Compound & Space group & System & Theory & Remark & Result \\
\hline
bare cubic TaN(100), distorted & - & intact adsorbed AlCl3, coverage 0.65 per nm² & r²SCAN on r²SCAN+rVV10 geometries & the thin slab distorts; the surface is metastable, as it has a lower form & WF after adsorption 3.78 eV \\
YAG (Y3Al5O12) & Ia-3d & Ta on Y's site & DFT-r2SCAN & - & d$_{NN}$(Ta–O) at q = 0 2.26 Å; off-centre displacement of the Ta atom at charge 0 0.00 Å; d$_{NN}$(Ta–O) at q = -1 2.24 Å; off-centre displacement of the Ta atom at charge -1 0.21 Å \\
α-GaN & - & O interstitial migration, path: the lowest for long-range travel within one plane, charge 0 & DFT-PBEsol & a rival form or path lies close; not checked against measurements & activation volume for migration (positive when the barrier increases with pressure) -0.2 Å^3; rate of change of the diffusion barrier with equibiaxial tensile strain in the (001) plane -128 meV/%; minimum strain derivative of the migration barrier over orientations, uniaxial stress along [100] (tensile strain positive) -58 meV/%; maximum strain derivative of the migration barrier over orientations, uniaxial stress along [100] (tensile strain positive) -13 meV/% \\
O-site N in amorphous In-Ga mixed oxide ([In]:[Ga] = 2:1) & - & at an O site originally bonded to Ga at 1.83 Å, In at 2.03 Å, In at 2.11 Å & DFT-HSE06 & a learned potential made the glass; not checked against measurements, and a related check on crystals missed; a single hole may be bound too weakly; one site in one model & transition level ε(1+/0) measured down from the CBM 0.50 eV; transition level ε(0/1-) measured down from the CBM 0.42 eV; transition level ε(1+/0) measured from the VBM 2.03 eV; transition level ε(0/1-) measured from the VBM 2.12 eV \\
otherwise H-terminated Si(001)-(2×1) with rebonded SB steps & - & reaction SiHCl(g) → SiHCl* (addition to dangling bonds; the Si atom bridges the two sites) at the two atoms of the upper terrace's last dimer (bare Si and bare Si), 4.73 nm² cell & HSE06-D3(BJ)//r²SCAN+rVV10 with a ωB97M-V cluster correction & not checked against measurements & product energy referenced to the separated reactants -3.07 eV \\
added In atom in a-SiO$_{2}$ & - & mean over cells' lowest sites & r²SCAN+rVV10 on r²SCAN geometries & not checked against measurements; a learned potential made the glass & transition level ε(3+/1+) measured from the VBM 0.12 eV; transition level ε(1+/0) measured from the VBM 4.86 eV \\
the gas-phase dissociative ionization e⁻ + Te(NH2)(NEtMe) → Te(NEtMe) + NH2⁺ + 2 e⁻ & - & - & B2GP-PLYP-D3(BJ)//ωB97X-D3(BJ) & not checked against measurements & thermochemical threshold at 0 K 13.22 eV \\
freestanding (111)-oriented HfO$_{2}$ thin film 2 cation layers thick, cut from the ferroelectric orthorhombic Pca2_1 phase & - & polar axis c, with 4 H2O taken up on each face and 1 × (H⁺ taken off on the positive face and H⁺ added on the negative face) per 45 Å² cell & r²SCAN+rVV10 & not checked against measurements; some molecules are loosely bound and turn easily; sensitive to the arrangement of H; the k-mesh can miss a band edge & bulk-based EA of the positively polarized surface 1.15 eV; bulk-referenced electron affinity (negative polarization face) 0.13 eV \\
vacant O site near the interface of (001)-oriented monoclinic HfO$_{2}$ on amorphous SiO$_{2}$ & - & 6.0 Å into the amorphous SiO2 from interface 1, total charge 0, reaction: Si-Si + a free H atom → Si• + H-Si, or a bridge of H & HISS + transition-state theory with a kT/h prefactor & one path at one site in one model; not checked against measurements & log10(k$_{reverse}$ [s⁻¹]) at 125 °C, incl. ZPE 7.1; log10(k$_{reverse}$ [s⁻¹]) at 400 °C, incl. ZPE 9.7 \\
aqueous reaction CH3COOH + Si(OH)3(OAl(OH)2(H2O)) → Al(OH)2(OC(O)(CH3))(H2O) + Si(OH)4 & - & undissociated molecules at 1 mol/L in pure water, no explicit solvent & DLPNO-CCSD(T)/CBS//B3LYP-D4 plus ωB97M-V/SMD solvation & checked against only a few measurements & Δ$_{r}$G(25 °C) 9.9 kJ mol⁻¹ \\
fluorinated rutile SnO$_{2}$(110) surface with F coverage of 9.3 nm⁻² & - & reaction SnH* + 3 F* → Sn vacancy + SnHF3(g) at a top Sn atom (originally bonded to 5 O and 1 F), 1.29 nm² cell & HSE06-D3(BJ)//r²SCAN+rVV10 & not checked against measurements; a state may be metastable; sensitive to the slab's thickness & etch product desorption energy 5.44 eV \\
the gas-phase reaction Ru(tmm)(CO)2 + HOSiH2OSiH2OH → RuH(OSiH2OSiH2OH)(tmm)(CO)2 & - & second reactant: a molecular model of a pair of neighbouring silanols; surface modeled: silica; tmm: trimethylenemethane & r²SCAN-D4//ωB97X-D3(BJ) & not checked against measurements; a proton relay through the neighboring OH wasn't searched, and can be far lower & 298 K activation enthalpy for the triplet channel measured from the separated-reactant asymptote 181.1 kJ mol⁻¹ \\
gas-phase reaction Cr(triaz)3 → Cr(triaz)2 + triaz & - & triaz: 1,3-diisopropyltriazenido & ωB97M-V//PBE0-D3(BJ) & not checked against measurements & bond dissociation enthalpy (BDE) at 298 K 284.7 kJ mol⁻¹; Gibbs free energy of reaction at 298 K and 1 bar 211 kJ mol⁻¹; Gibbs free energy of reaction at 500 K and 1 bar 160 kJ mol⁻¹; Gibbs free energy of reaction at 700 K and 1 bar 109 kJ mol⁻¹ \\
amorphous In-Ga-Zn oxide (In:Ga:Zn = 1:2:1) & - & Zn atom (bonded to 4 O; to 5 O without the defect; 3.82 Å from the defect) at interstitial H (charge +1; as a hydroxyl; nearest metals Ga at 2.4 Å, Ga at 2.4 Å, Zn at 2.4 Å, Ga at 2.7 Å and Zn at 2.8 Å) & DFT-r2SCAN & such values missed their lab check; a learned potential made the glass & ⁶⁷Zn quadrupolar coupling constant C_Q 23.5 MHz; η$_{Q}$ 0.47 \\
gas-phase dissociation Zn(allyl)Cl → ZnCl + allyl & - & - & r²SCAN-D4//ωB97X-D3(BJ) & not checked against measurements & BDE(0 K) 2.24 eV \\
O_i in the W(110)-electrode/amorphous HfO$_{2}$/W(110)-electrode stack with 6.2 nm⁻² of excess O & - & 8.5 Å from the electrode's outer plane at interface 1, in the amorphous HfO2, 8.8×10¹³ per cm² & DFT-r2SCAN & one site in one model & q at E$_{F}$ of the electrode -2 e; defect-to-electrode electron transfer (Bader charge analysis) -0.77; Bader partial charge of O -1.34 e; closest-neighbor bond length of the O atom, to Hf 2.07 Å \\
isolated ruthenium adatom on TiN(111) with NH groups filling all nitrogen sites of the next growth layer & - & - & r²SCAN+rVV10 & this method missed its lab check on metal adatoms; an idealized termination; one such structure, met by chance & E$_{ads}$ relative to the isolated atom, incorporated or surface-restructured configuration -4.420 eV \\
interstitial O$_{2}$ molecule in 2:1:3 amorphous In-Ga-Zn oxide (ratio In:Ga:Zn) & - & at a site beside a void where it rests at charge 0 as a triplet O2 molecule, with O bonded to Zn at 2.15 Å, and O bonded to no metal & DD-PBE0 & a learned potential made the glass; not checked against measurements, and a related check on crystals missed; one site in one model & transition level ε(0/2-) measured down from the CBM 0.68 eV; transition level ε(0/1-) measured down from the CBM 1.05 eV; transition level ε(1-/2-) measured down from the CBM 0.31 eV \\
gas-phase EI fragmentation pathway AcOH + e⁻ → OAc + H⁺ + 2e⁻ & - & parent molecule: acetic acid & ωB97M-V//ωB97X-D3(BJ) & - & thermochemical threshold at 0 K 18.12 eV \\
adsorbed Cl atom (Cl_ad) on free-standing monolayer 1T-HfSe$_{2}$ & - & - & r²SCAN+rVV10 with spin–orbit coupling & a shallow level, mostly set by the cell's size; depends on the cell's size; one charge is never the lowest in HSE06 (negative U); such values missed their lab check & transition level ε(0/1-) measured from the VBM 0.17 eV; transition level ε(0/1-) measured down from the CBM 0.61 eV; defect level ε(0/-1) with respect to the vacuum level -5.54 eV \\
substitutional V on the Ta site in amorphous Ru$_{50}$Ta$_{50}$ & - & mean over sites & DFT-r2SCAN & not checked against measurements; a learned potential made the glass; only 1 site gave a value; sites were chosen for an easy hop of the host's atom & binding energy with an adjacent tantalum vacancy, positive when binding is favorable -0.02 eV \\
zinc-blende GaAs & F-43m & vacancy of As next to a vacancy of Ga, charge +1, spin 1/2, about Cs symmetry, nucleus: As with 3 Ga at 2.41 to 2.44 Å, 3.63 Å from the atom with the most spin, mean of 2 alike & PBEsol on HSE06 geometries & sensitive to the k-mesh & arsenic-75 quadrupolar coupling constant C$_{Q}$ -47.5 MHz; Voronoi spin population of the atom 0.051 electrons \\
β-Si3N4(0001) with 6.0 NH2 and 6.0 NH per nm² & - & etch step (*N)2(*NH)Si(CF3) + HCl(g) → (*N)2(*NH)SiCl + CHF3(g) (HCl replacing CF3), 1.50 nm² cell & r²SCAN+rVV10 & - & newly formed Si–Cl bond distance in the product state 2.10 Å \\
gas-phase dissociation FeCpCl(CO)2 → FeCpCl(CO) + CO & - & - & B2GP-PLYP-D3(BJ)//ωB97X-D3(BJ) & not checked against measurements; a ground state's spin is unsure & BDE(0 K) 1.50 eV \\
Al$_{2}$Ca & Fd$\bar{3}$m & 0.2 at.% excess Al & PBEsol + dilute-defect thermodynamics & the same calculation in r2SCAN missed its lab check on diffusion in compounds & apparent activation energy for diffusion by the Al vacancy mechanism at 300 °C, including vacancy formation and migration 2.54 eV; apparent activation energy for diffusion by the Ca vacancy mechanism at 300 °C, including vacancy formation and migration 1.45 eV; apparent diffusion activation energy at 300 °C, Al antisite–vacancy complex mechanism, formation plus migration 1.77 eV; apparent diffusion activation energy at 300 °C, Ca antisite–vacancy complex mechanism, formation plus migration 5.47 eV; Q$_{eff}$ for diffusion via divacancies at 300 °C, E$_{f}$ + E$_{m}$ 3.08 eV; effective activation energy for diffusion via the Al interstitial at 300 °C (formation + migration) 2.65 eV \\
SiCl4 adsorbed on α-cristobalite SiO2(101) with 2.4 OSiMe3 and 2.4 OH per nm² & - & coverage 0.61 per nm², intact & RPBE-D3//r²SCAN+rVV10 & not checked against measurements; distant slab atoms move, so it may depend on the cell's size; one of several forms of this termination & energy of adsorption, negative when adsorption is favorable -0.36 eV \\
amorphous multicomponent oxide with In, Ga and Zn cations in a mole ratio of 3:2:1 & - & Ga atom (bonded to 4 O; to 5 O without the defect; 2.35 Å from the defect) at an O vacancy (charge 0; the missing O was bonded to 2 In and 1 Ga; nearest metals In at 1.7 Å, In at 1.8 Å, Ga at 2.4 Å, In at 3.0 Å and Ga at 3.4 Å) & DFT-r2SCAN & not checked against measurements; a learned potential made the glass; with the core hole its sign may differ & initial-state gallium 1s core-electron binding energy minus its mean value in the film without defects 0.23 eV; defect-induced initial-state shift in the Ga 1s binding energy of the same atom 0.38 eV \\
Ru(0001) with one hcp-bound O atom per four top-layer Ru atoms (2×2 periodicity) & - & surface Ru atom (bonded to 9 Ru, and to O of the adsorbate; 1.2 Å below the adsorbate-free surface's top heavy atom) beside intact adsorbed Si(OEt)4, coverage 0.99 per nm² & r²SCAN+rVV10 & - & min. Ru-Ru bond distance 2.58 Å; Ru-Ru bond length (max) 2.72 Å; ruthenium–oxygen bond distance to the adsorbate 2.42 Å \\
gas-phase dipolar dissociation e⁻ + Si$_{2}$H$_{5}$Cl → SiH$_{2}$Cl⁻ + SiH$_{3}$⁺ + e⁻ & - & parent molecule: chlorodisilane & ωB97M-V//ωB97X-D3(BJ) & not checked against measurements & thermochemical threshold at 0 K 9.33 eV \\
non-crystalline InGaZnO$_{4}$ & - & Ga atom (bonded to 4 O; 3.96 Å from the defect) at an O vacancy (charge +2; the missing O was bonded to 1 In, 1 Ga and 2 Zn; nearest metals Ga at 2.0 Å, Zn at 2.1 Å, Zn at 2.2 Å, In at 2.4 Å and Ga at 3.5 Å) & DFT-r2SCAN & not checked against measurements; a learned potential made the glass; without the cell's charged background, about 0.2 eV higher per unit of positive charge; with the core hole its sign may differ & initial-state gallium 1s core-electron binding energy minus its mean value in the film without defects 0.24 eV; defect-induced initial-state shift in the Ga 1s binding energy of the same atom 0.38 eV \\
the gas-phase dissociative ionization e⁻ + PCl2(OEt) → PCl(OEt) + Cl⁺ + 2 e⁻ & - & - & PBE0-D3(BJ)//ωB97X-D3(BJ) & not checked against measurements & thermochemical threshold at 0 K 16.52 eV \\
reaction cyclo[CH(Si)CHCHCHCH]* → (Cp)* + Si* on Si-terminated NiSi2(111) & - & - & rev-vdW-DF2 & not checked against measurements & reaction energy at infinite separation of the adsorbed species -0.17 eV \\